Compound  Symmetry  Case  Method  Remark  Result
monoclinic PbK2SiTe4  C2/m  Al_Si center, 25% Al doping  r2SCAN  -  DOS near EF (about ±0.4 eV) 0.405 states/eV per atom
rhombohedral GeSb2Te4  R-3m  Ga_Ge center, 1 out of 4  PBEsol  -  DOS near EF (about ±0.4 eV) 0.442 states/eV per atom
monoclinic W2NbTaSe6S2  Pm  -  PBE+D3(BJ)  -  DOS near EF (about ±0.4 eV) 0.371 states/eV per atom; excess enthalpy over a mechanical mixture of Pmm2 TaNbW2Se8 and Pmm2 TaNbW2S8 0.729 meV/atom
trigonal Al6NiPt3  P3m1  Cu_Pt center (site 2 of 3), 1 out of 9  PBEsol  -  DOS near EF (about ±0.4 eV) 0.215 states/eV per atom
C15 Mo2Zr  Fd-3m  B_i^0 center, 24-site supercell  PBEsol  -  DOS near EF (about ±0.4 eV) 0.674 states/eV per atom
CeIr2Si2  P4/nmm  neutral Si vacancy (4-fold site), 30-atom cell  r2SCAN  -  DOS near EF (about ±0.4 eV) 0.831 states/eV per atom; spin polarization ratio near the Fermi energy 30.45 %; total spin moment per cell 3.993 μB; largest local spin magnetic moment μ_spin 0.658 μB
WSiC2  P3m1  N substituting for C (next to 3 Si and 1 W), 1 in 16  LDA  -  DOS near EF (about ±0.4 eV) 0.331 states/eV per atom
tetragonal HfSiTe  P4/nmm  -  optB88-vdW  -  DOS near EF (about ±0.4 eV) 0.222 states/eV per atom
Co2I3Cl  -  sheet  optB86b-vdW  -  DOS near EF (about ±0.4 eV) 1.080 states/eV per atom; spin polarization ratio near the Fermi energy -49.07 %; largest local spin magnetic moment μ_spin 2.341 μB
tetragonal CuSr2O2Br2  I4/mmm  -  r2SCAN+D3(BJ)  -  DOS near EF (about ±0.4 eV) 0.123 states/eV per atom
HfPtSi2  Pmn21  As substituting for Si (next to 3 Hf, 4 Pt and 3 Si), 1 in 16  rev-vdW-DF2  -  DOS near EF (about ±0.4 eV) 0.354 states/eV per atom
tetragonal Be2CaGe2  P4/nmm  V_Ge^0 center (4-fold site), 30-site supercell  optB88-vdW  -  DOS near EF (about ±0.4 eV) 0.163 states/eV per atom
BaSrCr2O6  Fm-3m  W substituting for Cr, 1 in 8  PBEsol  doubtful  DOS near EF (about ±0.4 eV) 0.422 states/eV per atom; spin polarization ratio near the Fermi energy 13.96 %
cubic AgRbCs2F6  Fm-3m  -  r2SCAN  doubtful: the average over energy may be far from the value at the Fermi level itself, and can even change the other way  DOS near EF (about ±0.4 eV) 0.545 states/eV per atom
TiTaO4  Cmmm  -  MS2  doubtful  DOS near EF (about ±0.4 eV) 0.420 states/eV per atom; spin polarization ratio near the Fermi energy 53.60 %
ZrSi2-type HfGe2  -  B_i^0 center, 30-site supercell  PBEsol  -  DOS near EF (about ±0.4 eV) 0.295 states/eV per atom